First-principles data

Compound & Symmetry & Case & Functional & Result \\
\hline
Ge3Ir2Te3 & #148 & interstitial H atom (H_i) & the study of a defect (r²SCAN+rVV10, against HSE06's band edges) & mid-gap defect formation energy in the most favourable chemical-potential limit 0.98 eV \\
Y2MgZrO6 & #14 & - & r²SCAN & static εr 23 \\
Co2Be3 & #166 & - & r²SCAN & volume per atom 9 Å³ per atom \\
HfZr2Ni2 & C2/m & - & r²SCAN & volume per atom 18 Å³ per atom \\